Computed values

With PBEsol on r2SCAN geometries, we obtain for Ga impurity in hexagonal ZrB₂ (space group P6/mmm, No. 191) (rich limits set by the pure elements or spontaneous vacancies, ignoring other compounds) (remark: the same calculation in r2SCAN missed its lab check; may not be converged with the cell's size; this route is in doubt) a Zr-rich equilibrium activation enthalpy of diffusion via V_Zr, with its most stable site as the zero of energy of 14.13 eV and a Q (V_Zr mechanism, equilibrium, B-rich, from the most stable site) of 6.95 eV.